DFT results

r2SCAN meta-GGA predicts that orthorhombic Pt1 W1 [Pmma] has a shear modulus G of 159 GPa and a modulus of elasticity of 410 GPa.
phonons at Γ and the response to a field (r2SCAN+rVV10) predicts that Pb4AsP3 [P-1] has a static permittivity entered in the AMSET transport calculation of 18.6 and a ħω_po of 22 meV.
Eliashberg theory (on r2SCAN's linear response, with PBEsol's spin-orbit correction) predicts that tetragonal Hf4 N5 [I4/m] (spin-orbit: if heavy) has an intrinsic coherence length ξ0 (r²SCAN, SOC-corrected where applicable) of 66 nm, a superconducting gap variation across the Fermi surface (r2SCAN, SOC-corrected where applicable) of 108 % and an electron–phonon coupling constant times mean square phonon energy (r2SCAN, including any spin–orbit correction) of 1002 meV².
r2SCAN+rVV10 gives monoclinic F4 N2 O2 Zn1 [C2/m] a V/N of 11.6 A^3/atom.
DFT (PBEsol) gives hexagonal Cr1 N2 Ta1 [P6_3/mmc] a magnetization M of 0.00 Bohr magnetons per atom.
optB86b-vdW predicts that orthorhombic La1 Mg1 Sb2 [Pbcm] has a V/N of 28.1 A^3/atom.
the Boltzmann equation for a metal (r2SCAN, scaled by Ziman's formula, with PBEsol's spin-orbit correction) gives rhombohedral Ca2 Lu3 N4 [R-3m] (spin-orbit: if heavy) an electron-phonon resistivity at 77 K in the Ziman approximation of 0.66 μΩ·cm.
r2SCAN meta-GGA predicts that hexagonal N2 Nb1 Ta1 [P-6m2] has a shear modulus G of 244 GPa and a modulus of elasticity of 593 GPa.
r2SCAN+rVV10 gives rhombohedral Lu2 Sb1 Se1 [R-3m] a K0 of 79 GPa.
HSE06 hybrid DFT gives trigonal As2 Si1 Sn1 [P3m1] (carriers: holes) a hole mass mh along the lowest-mass direction with the HSE06 hybrid functional of 0.10 m_e, a largest eigenvalue of the HSE06 hole effective mass tensor of 0.84 m_e, an assured DOS mass md* for holes from HSE06 of 0.40 m_e, a HSE06 hole complexity factor of 2.1, an assured hole complexity factor calculated with the HSE06 hybrid functional of 2.1 and a HSE06 minimum direct VB1–VB2 splitting near the VBM of 0.32 eV.
r2SCAN+rVV10 predicts that Sr2LaY2Se4I2 [R-3m] has a spectral width of the transparent region above the lowest plasmon frequency of 0.00 eV, a width of the photon-energy range with indefinite permittivity of 0.59 eV, a CIELAB chroma of 16, a color coordinate L* of 38, an a* value of 13 and a b* color value (+ yellow, − blue) of 9.
r2SCAN meta-GGA predicts that triclinic Hf2 O16 Ta2 Zn1 Zr3 [P-1] has a K0 of 207 GPa.